{"formula": "orthorhombic Mo2C", "sg": "Pbcn, #60", "case": "O trapped at a vacancy of Mo", "xc": "PBEsol on rescaled r²SCAN geometries", "remark": "not checked against measurements; the lowest interstitial has a host atom off its site, which may take a high barrier to reach; in the undisturbed crystal it would dissolve less, bind to vacancies more strongly and perhaps move faster; a lower form may have been missed", "log10 of the vacancy concentration per host atom required to trap 50% of the O at 100 °C": -17.5, "log10 of the vacancy concentration per host atom required to trap 50% of the O at 400 °C": -9.8, "log10 of the vacancy concentration per host atom required to trap 50% of the O at 800 °C": -6.2}